First-principles data

monoclinic Ti4C2O (001) [C2/m] (9.2 Å film) was studied in r2SCAN, where its average nearest-neighbor distance equals 2.077 Å, its z_max − z_min of the slab's atomic positions equals 7.294 Å and its shortest interatomic distance equals 2.061 Å.